PET-MAD-S 1.6 (machine-learned potential) gives trigonal Ga₃AlAs₂P₂ in P3m1 a volume of 21.6 Å³ per atom.
MACE-MPA-0+D3(BJ) (machine-learned potential) gives tetragonal ordered In₀.₆Al₀.₄Sb in I4̄m2 a volume of 32.2 Å³ per atom.